Calculated properties

crystal, case, theory, remark, net Mo growth per cycle (100 °C) [atoms/nm²], net Mo growth per cycle (300 °C) [atoms/nm²]
"thermal ALD of Mo on the Mo(110) surface from alternating pulses of MoOCl3 and 1,3-cyclohexadiene (CHD)", "doses: 10 Pa for 2 s then 100 Pa for 10 s, with 5 s purges, chd: 1,3-cyclohexadiene", a mean-field microkinetic model on RPBE//rev-vdW-DF2 (worse than guessing on published processes), "this model missed its lab check; saturation is unsure, as dense layers rebuild the surface; no growth of Mo; that may be false, as this functional puts deposition too far uphill", 0.00, 0.00